Computed values

[r2SCAN meta-GGA] 4H-silicon carbide, migration of the Cl interstitial, path: the lowest for long-range travel within one plane, charge -1 (remark: a rival form or path lies close; not checked against measurements): volume of migration, defined as +∂Em/∂p = 1.3 Å3, dE_m/dε for in-plane biaxial strain, (001) plane (ε > 0 in tension) = 3 meV/%, min. dE_m/dε over orientations (uniaxial stress ∥ [100], tensile ε > 0) = -10 meV/%, maximum strain derivative of the migration barrier over orientations, uniaxial stress along [100] (tensile strain positive) = 24 meV/%
[rev-vdW-DF2//r2SCAN+rVV10] amorphous SiO2 with 4.1 OH per nm², Hf(NO3)4 adsorbed, 1.45 nm² cell (remark: not checked against measurements; one patch of a glass that a learned potential made; the slab has a lower form): adsorption energy of the intact molecule, negative when bound = -1.32 eV
[one-shot HSE06 on r2SCAN+rVV10 orbitals and geometries] 8-cation-layer α-Al₂O₃(011̄2) slab (corundum, R3̄c) in vacuum, indexed on a 4.8 × 4.8 × 13.0 Å cell, with 1 × (O added as a peroxide) on each face per 24 Å² cell (remark: not checked against measurements; the k-mesh can miss a band edge): ionization energy averaged over both surfaces = 8.31 eV, E_vac − E_CBM averaged over both faces = 2.25 eV, calculated Eg (counting any surface states) = 6.1 eV
[r2SCAN+rVV10] dicobalt hexacarbonyl tert-butylacetylene adsorbed on bare C54-TiSi2(001), coverage 0.64 per nm², intact (remark: partly dissociated, with a bond stretched by over 18%; the thin slab distorts; the surface is metastable, as it has a lower form): energy cost of deforming the surface to its adsorbed geometry = 0.87 eV, deformation energy of the adsorbate = 9.64 eV, adsorbate-surface interaction energy E_int at the adsorbed geometry = -15.41 eV, nonlocal dispersion contribution to the adsorption energy = -1.17 eV
[ωB97M-V//ωB97X-D3(BJ)] gaseous Rh(CO)(SMe2), name: carbonyl(dimethyl sulfide)rhodium (remark: not checked against measurements; a ground state's spin is unsure): AIE = 6.79 eV
[r2SCAN + transition-state theory with a kT/h prefactor] silicon dangling bond backed by one germanium, one oxygen and one silicon atom near the interface of HfO₂/SiO₂ on Si₀.₅Ge₀.₅(001) strained to the silicon lattice, 0.4 Å into the Si0.5Ge0.5 from interface 4, the lower (001) face of Si0.5Ge0.5 against SiO2, total charge +1, reaction: Si-H + H in a bond of the channel → bare Si + H2 (remark: one path at one site in one model; the same calculation in HSE06 missed its lab check): base-10 logarithm of the zero-point-corrected forward rate in s⁻¹ at 125 °C = -1.1, base-10 logarithm of the zero-point-corrected forward rate in s⁻¹ at 400 °C = 4.9, base-10 logarithm of the reverse rate constant (s⁻¹) including zero-point energy at 125 °C = 1.9, base-10 logarithm of the reverse rate constant (s⁻¹) including zero-point energy at 400 °C = 6.6
[transition-state theory on r2SCAN+rVV10] bare Cu(111), reaction [C8H17S]* + Hf(NMe2)4 → NMe2* + [C8H17S]Hf(NMe2)3 (Hf(NMe2)4 = tetrakis(dimethylamido)hafnium) at a full inhibitor layer of 1-octanethiol (bound by OctSH → C8H17S* + ½ H2; 6.1 per nm²), 1.48 nm² cell, gas at 10 Pa (remark: not checked against measurements; a surface atom is drawn up, over an unknown barrier; an inhibitor lifts off the surface, over an unknown barrier; from a constrained structure, not a true saddle; with estimated vibrations): log10(A / s⁻¹) for the reaction from the adsorbed state at 250 °C = 9.9, log10 of the rate constant from the adsorbed state in s⁻¹ at 250 °C = -31.6
[ωB97X-D3(BJ)] gaseous Ga(HCOO)F2: μ = 3.45 D
[r2SCAN meta-GGA] ordered Hf₀.₅Zr₀.₅O₂ (space group Pc, No. 7), W substituting for Hf, net spin 1 μB at charge +1 and 2 μB at charge 0 (remark: the host also self-traps holes; such energies were too low in their lab check): vertical emission energy for radiative hole capture at charge state 0 = 1.91 eV, vertical hole photoionization energy of the defect in charge state +1 = 3.61 eV
[harmonic transition-state theory on r2SCAN+rVV10//rev-vdW-DF2] dissociation of surface-bound cyclo[CCHCHCHCH] into cyclo[CCCHCHCH]* and H* on Al₃Ta(110) terminated by Al (remark: the same calculation in rev-vdW-DF2 missed its lab check on barriers): log10 of the rate constant of the forward reaction in s⁻¹ at 200 °C = 1.6, log10 of the rate constant of the forward reaction in s⁻¹ at 300 °C = 3.6, log10 of the rate constant of the forward reaction in s⁻¹ at 400 °C = 5.0, log10(k_rev/s⁻¹) at 300 °C, per site at unit coverages = 7.2
[HISS + one-dimensional multiphonon theory with HSE06 coupling] m-zirconia, Si substituting for Zr, net spin 0 μB at charge 0 and 1 μB at charge -1, in a metastable form at charge -1 (remark: from an extrapolated curve; near or past the s-wave limit, so it only shows fast capture; such values missed their lab check badly, and real capture can be far faster): direct non-radiative multiphonon capture cross-section for electrons at 300 K, defect initially in charge state 0 = 1.5e-15 cm²
[HSE06 hybrid DFT] Zr₂PdSb₃ (space group P4̄m2, No. 115), r2SCAN structure: ρ₀λ product along a (constant mean free path approximation) = 14.8 ×10⁻¹⁶ Ω m², ρ₀λ product along c (constant mean free path approximation) = 83.2 ×10⁻¹⁶ Ω m², ρλ (constant λ, from direction-averaged σ) = 20.4 ×10⁻¹⁶ Ω m²
[r2SCAN+rVV10 with PBEsol's Born charges and ε∞] rutile modification of TiO₂, (111) film strained 50% of the way to the lattice of IrO2, space group C2/m, the ideal rutile cell's axes a ≤ b, single domain at 0 K and fixed strain (remark: this method missed its lab check; its symmetry isn't settled; undoped rutile TiO2 comes out much too soft): effective dielectric constant perpendicular to the film plane over a ±1 MV/cm field range = 291, through-thickness polarization induced by a 1 MV/cm field = 25.68 μC cm⁻², stored energy density U (E = 1 MV/cm, out of plane) = 12.58 J/cm³
[r2SCAN meta-GGA] InGaZnO₄ in the amorphous phase, O atom (bonded to 1 In, 2 Ga and 1 Zn; 3.75 Å from the defect) at interstitial H (charge -1; as a hydroxyl; nearest metals Ga at 2.5 Å, Ga at 2.7 Å, In at 2.8 Å, Ga at 3.2 Å and Zn at 3.2 Å) (remark: such values missed their lab check; a learned potential made the glass; it may ionize in a larger cell; metals trap two of the electrons, and in HSE06 such forms are almost never as stable as charge +1; includes a lasting rearrangement of the glass): ¹⁷O C_Q = 3.26 MHz, electric field gradient asymmetry parameter = 0.39
[rev-vdW-DF2] the reaction CH3CHC(O)CHCHCHC* → CH3CHC(O)CCHCHC* + H* on Ir(111) (remark: not checked against measurements): reaction energy for separately adsorbed reactants and products = 0.22 eV
[r2SCAN+rVV10] clean Ru(0001) surface, reaction Ru(EtCp)2 → C14H17Ru* + H* (by C-H scission; Ru(EtCp)2 = bis(ethylcyclopentadienyl)ruthenium) at a full inhibitor layer of isopropanol (bound by iPrOH → C3H7O* + ½ H2; 3.8 per nm²), 1.57 nm² cell (remark: an unconfirmed saddle; the inhibitors move aside, over an unknown barrier): Bader charge on the reacting C atom in the transition state = -0.28 e, Bader charge on the reacting H atom in the transition state = -0.03 e
[transition-state theory on r2SCAN+rVV10] Ge(100)-(2×1), with one Cl on each dimer atom, etch step (*Ge)2(*GeCl)GeCl + MeOH(g) → (*Ge)2(*GeCl)Ge(OCH3) + HCl(g) (MeOH replacing Cl), 1.28 nm² cell (remark: this method missed its lab check on barriers; the products lie above the transition state; the saddle may be that of another motion): log base 10 of the number of barrier crossings per second per open site from the gas at 25 °C and 1 Torr = -3.5, log base 10 of the number of barrier crossings per second per open site from the gas at 250 °C and 1 Torr = -1.5, log base 10 of the number of barrier crossings per second per open site from the gas at 600 °C and 1 Torr = -0.3, log10 of the elementary-step rate constant in s⁻¹ from the adsorbed state at T = 25 °C = 2.0, log10 of the elementary-step rate constant in s⁻¹ from the adsorbed state at T = 250 °C = 6.3, log10 of the elementary-step rate constant in s⁻¹ from the adsorbed state at T = 600 °C = 8.7
[r2SCAN+rVV10] clean Si(001)-2×1 with rebonded SB steps, reaction GeCl2(g) → GeCl2* (addition to dangling bonds; the Ge atom bridges the two sites) at the two atoms of the upper terrace's last dimer (bare Si and bare Si), 4.73 nm² cell (remark: a structure isn't fully relaxed; other bonds change too; the steps were kept buckled, though a level form with spins is lower in some methods): ZPE(TS) − ZPE(initial state of the path) = -0.01 eV
[optB88-vdW//rev-vdW-DF2] surface decomposition of SiH₂CH₂CHCH₂* to SiHCH₂CHCH₂* + H* on the Si termination of CoSi₂(111) (remark: not checked against measurements): reaction energy for separately adsorbed reactants and products = -0.21 eV
[r2SCAN meta-GGA] AuCu3-type YIn₃ (space group Pm3̄m, No. 221), r2SCAN structure: mean Fermi velocity vF = 9.68 ×10⁵ m/s
[PBEsol on r2SCAN geometries] tungsten (space group Im3̄m, No. 229), CTB on (112), under 2% compressive biaxial strain in the plane (remark: not checked against measurements): planar fault energy = 664 mJ/m²
[harmonic transition-state theory on rev-vdW-DF2] splitting of chemisorbed WCl₄ into adsorbed WCl₃ and a chlorine adatom on Si-terminated WSi₂(112) with the tetragonal structure (remark: this method missed its lab check on barriers; no saddle, as the path falls straight to the products; a reactant or product has no intact minimum): log10(k_rev/s⁻¹) at 300 °C, per site at unit coverages = -4.6
[r2SCAN + spin-orbit coupling + Boltzmann transport with a constant mean free path] Nb₇Ru₆B₈ (space group P6/m, No. 175), r2SCAN structure (remark: not checked against measurements): orbital contribution to the transverse MR ratio (3-axis avg., B·λ = 100 T·nm) = 3.2 %, orbital contribution to the transverse MR ratio (3-axis avg., B·λ = 1000 T·nm) = 92 %, relative resistivity change from orbital motion in a longitudinal magnetic field, averaged over three axes at Bℓ = 100 T nm = 1.4 %, relative resistivity change from orbital motion in a longitudinal magnetic field, averaged over three axes at Bℓ = 1000 T nm = 27 %
[LAK on r2SCAN geometries] amorphous In-Ga-Zn oxide (In:Ga:Zn = 3:1:2), In atom (neighbours O at 2.09, 2.10, 2.13, 2.14 and 2.15 Å; nearest metal Ga at 3.30 Å; 5.22 Å from the defect) at an O vacancy (charge +1; the missing O was bonded to 1 In, 1 Ga and 2 Zn; nearest metals Zn at 2.1 Å, Zn at 2.1 Å, In at 2.5 Å, Ga at 2.9 Å and Ga at 3.2 Å) (remark: not checked against measurements; a learned potential made the glass; it may ionize in a larger cell; the isotropic part lacks core polarization; this form is never the stable one in HSE06): isotropic ¹¹⁵In HFCC = 164 MHz, ¹¹⁵In HFCC (smallest-magnitude principal component) = 162 MHz, ¹¹⁵In hyperfine interaction along the principal axis of second-strongest coupling = 163 MHz, A_max(¹¹⁵In) (hyperfine principal value of largest magnitude) = 168 MHz